According to r2SCAN with HSE06 band edges, La_Ca in CaBi2O4 (space group C2/m, No. 12) has a transition level above valence band (+1/0) of 2.90 eV and a transition level below conduction band (+1/0) of 0.02 eV.
According to DD-RSH-CAM, Vac_Cu in stannite-type CuZn2GaS4 (remark: further charges may be stable) has a transition level above valence band (+1/-1) of 0.19 eV and a transition level below conduction band (+1/-1) of 3.17 eV.
According to DD-RSH-CAM, Vac_Se in ordered Cd0.125Zn0.875Se (space group F-43m, No. 216) (crystallographic site 16e, x/a = 0.87, y/b = 0.87, z/c = 0.87) (remark: further charges may be stable) has a transition level above valence band (+2/0) of 1.50 eV and a transition level below conduction band (+2/0) of 1.33 eV.
At the HSE06 level, Br_Se in Si2Se (space group Cmcm, No. 63) shows a transition level above valence band (+1/0) of 0.43 eV and a transition level below conduction band (+1/0) of 0.07 eV.
At the r2SCAN level, a (10-11) slab of Rh3In2S2 (space group R-3m, No. 166) (RhIn-terminated, with S beneath) shows a work function of 4.18 eV.
At the r2SCAN level, a (10-10) slab of TiNiGa (space group P-62m, No. 189) (terminated by half a layer of TiNiGa, with Ga beneath) shows a tensile surface stress averaged over directions of 1.5 N/m.
At the r2SCAN level, diffusion of Ni-site Ge via Ni vacancies in Ni shows a migration barrier (in all three dimensions) of 1.26 eV, a top of the highest hop in which the guest moves of 0.74 eV, an activation energy of diffusion of 2.53 eV, a vacancy formation energy of 1.52 eV and a solute-vacancy binding energy (positive if they attract) of 0.24 eV. In experiments on Ni (phase not stated), the activation energy of diffusion is 264 kJ/mol (single crystal, for Ge, 939 to 1675 K).
According to r2SCAN+rVV10 with HSE06 band edges, Vac_Te in ordered Hg0.125Cd0.875Te (space group F-43m, No. 216) (16e site at (0.87, 0.87, 0.87), most favorable growth conditions for the defect) (remark: further charges may be stable) has a formation energy with Fermi level at valence band top (charge +2) of 0.81 eV and a formation energy with Fermi level at valence band top (charge 0) of 1.79 eV.
According to HSE06, the (130) surface of HfSe3 (space group Cmcm) (ending in Se over Se (out of HfSe), Hf (out of HfSe), Se and Se, from the bulk band edges) has an electron affinity of 4.63 eV.
According to PBE0, the C_O–Ge_Ga pair in β-Ga2O3 has a binding energy (positive if they attract) (C_O(0) + Ge_Ga(+1) → C_O–Ge_Ga(+1)) of 0.52 eV, a binding energy (positive if they attract) (C_O(-1) + Ge_Ga(+1) → C_O–Ge_Ga(0)) of 1.15 eV and a binding energy (positive if they attract) (C_O(-2) + Ge_Ga(+1) → C_O–Ge_Ga(-1)) of 1.70 eV.
At the DD-RSH-CAM level, interstitial H in rhombohedral Ca3SiO5 (space group R3m) (remark: The perfect crystal gains by a distortion that a defect or a carrier set off in another calculation, so it is probably unstable at 0 K, and these numbers are for the undistorted form) shows a transition level above valence band (+1/-1) of 4.60 eV and a transition level below conduction band (+1/-1) of 2.06 eV.
According to HSE06, the C_Si–Vac_O pair in α-quartz SiO2 (space group P3_221, No. 154) (remark: C_Si–v_O(+2) may not be converged) has a metastable transition level above valence band (+2/+1) of 4.25 eV and a metastable transition level below conduction band (+2/+1) of 3.53 eV.
According to r2SCAN+rVV10, a (11-20) slab of ordered Hg0.8Cd0.2Te (space group P3m1, No. 156) (Hg4CdTe5-terminated, with Hg4CdTe5 beneath) has a tensile surface stress averaged over directions of 0.2 N/m.
According to r2SCAN, the Si–Ti exchange defect in Ti4SiC2 (space group Cmcm, No. 63) (charge: 0) has an energy to exchange two nearby atoms of 4.41 eV.
According to r2SCAN with HSE06 band edges, Vac_Te in CoGeTe (space group Pbca, No. 61) has a unpaired electrons (charge +1) of 1 and a unpaired electrons (charge 0) of 2.
At the HSE06 level, O_As in Be2Ge2AsP3 (space group C2, No. 5) shows a transition level above valence band (+1/0) of 0.39 eV, a transition level below conduction band (+1/0) of 1.09 eV, a transition level above valence band (0/-1) of 0.90 eV and a transition level below conduction band (0/-1) of 0.58 eV.
According to HSE06, a (001) slab of Cu2CdSnTe3Se (space group Cm, No. 8) (terminated by half a layer of Cu, with TeSe beneath, from the bulk band edges) has an electron affinity of 4.54 eV.
According to r2SCAN with HSE06 band edges, S_Se in Cu2CdSnSe2S2 (space group Fmm2, No. 42) (Δμ at the growth limit of lowest defect ΔHf) has a formation energy with Fermi level at valence band top (charge 0) of 0.02 eV.
According to r2SCAN+rVV10 with HSE06 band edges, Br_I in PtI3 (space group C2/c, No. 15) (Wyckoff position 8f (0.13, 0.43, 0.14), chemical potentials set by the host's decomposition products) has a formation energy with Fermi level in mid gap of 0.65 eV.
According to r2SCAN, Ta on Hf's site next to Y on Hf's site in HfZrO4 (space group Pc) (an ordered alloy) (remark: some electrons of Ta_Hf–Y_Hf(-4) may be the host's own) has a metastable transition level above valence band (-3/-4) of 4.36 eV.
According to r2SCAN, a (101) slab of CaCuAuSi2 (space group I-4m2, No. 119) (Ca-terminated, with Au beneath) has a work function of 2.18 eV.
At the r2SCAN level, the (001) surface of Ba2MoO5 (space group P1) (ending in O over Ba, O and Ba, from the bulk band edges) shows an ionization energy of 5.01 eV.
According to r2SCAN, a (001) slab of La3SbN2 (space group Pmmn, No. 59) (Sb-terminated, with 2 La beneath, from the bulk band edges) has an electron affinity of 2.57 eV.
According to r2SCAN, a (10-10) slab of TaZn2 (space group P6_3/mmc, No. 194) (terminated by half a layer of Zn, with 2 Zn and Ta2Zn beneath) has an outer atoms move out from slab middle (Zn) of -0.29 Å.
According to DD-RSH-CAM, interstitial H in beta-Ca2SiO4 (space group P21/c) has a transition level above valence band (+1/-1) of 5.65 eV and a transition level below conduction band (+1/-1) of 2.91 eV.
According to r2SCAN, Ba2Pt3O8 (space group C2/m, No. 12) has a volume of 15.3 Å³ per atom.
According to r2SCAN+rVV10 with HSE06 band edges, Co_Ca in Ba2CaBi2 (space group Cmc2_1, No. 36) has a zero phonon line (hole capture at charge -1) of 0.81 eV, a relaxation energy (hole capture at charge -1) of 0.21 eV, a mean phonon energy (hole capture at charge -1) of 12 meV, a lower bound on the Huang Rhys factor (hole capture at charge -1) of 16.7, a classical barrier to nonradiative capture (hole capture at charge -1) of 0.45 eV and an emission peak if radiative (hole capture at charge -1) of 0.61 eV.
At the r2SCAN level, a (110) slab of KAuS5 (space group Ibam, No. 72) (terminated by 2 S, with half a layer of K and S beneath) shows a tensile surface stress averaged over directions of 0.1 N/m.
At the r2SCAN with HSE06 band edges level, La_Sr in SrGa2O4 (space group P2_1, No. 4) (Wyckoff site 2a, x = 0.2, y = 0, z = 0.04) shows a transition level above valence band (+1/0) of 4.75 eV, a transition level below conduction band (+1/0) of 0.06 eV, a transition level above valence band (0/-1) of 4.80 eV and a transition level below conduction band (0/-1) of 0.01 eV.
According to r2SCAN with HSE06 band edges, Ca_i in orthorhombic CaTiO3 (remark: By its imaginary polar vibration the perfect crystal would distort at 0 K, and these numbers are for the undistorted form) has a transition level above valence band (+2/+1) of 3.92 eV, a transition level below conduction band (+2/+1) of 0.00 eV, a transition level above valence band (+1/0) of 3.92 eV and a transition level below conduction band (+1/0) of 0.00 eV.
According to r2SCAN, a (001) slab of Os2Al3 (space group I4/mmm, No. 139) (Al-terminated, with Os beneath) has a tensile surface stress averaged over directions of 2.5 N/m.
At the HSE06 level, a (102) slab of ordered Cd0.5Zn0.5S (space group I-42d, No. 122) (S-terminated, with Cd2Zn2S2 beneath, from the bulk band edges) shows an ionization energy of 6.71 eV.